Formula & System & Method & Remark & ¹⁷O C_Q [MHz] & EFG asymmetry parameter η \\
\hline
In-Zn-O in the amorphous phase (In:Zn at. ratio 2:1) & O atom (bonded to 3 In; 1.73 Å from the defect) at interstitial H (charge -1; as a hydroxyl; nearest metals Zn at 2.4 Å, In at 2.8 Å, In at 2.9 Å, In at 3.0 Å and In at 3.1 Å) & r²SCAN & such values missed their lab check; a learned potential made the glass; metals trap two of the electrons, and in HSE06 such forms are almost never as stable as charge +1; the sign means little, as η is near 1 & 2.15 & 0.91 \\
Ga-Zn-O in the amorphous phase (Ga:Zn at. ratio 2:1) & O atom (bonded to 3 Ga; 2.47 Å from the defect) at interstitial H (charge -1; as H on metal; nearest metals Ga at 1.6 Å, Zn at 1.8 Å, Ga at 2.9 Å, Ga at 3.2 Å and Zn at 3.2 Å) & r²SCAN & such values missed their lab check; a learned potential made the glass; usually not the lowest form at this charge & -4.54 & 0.72 \\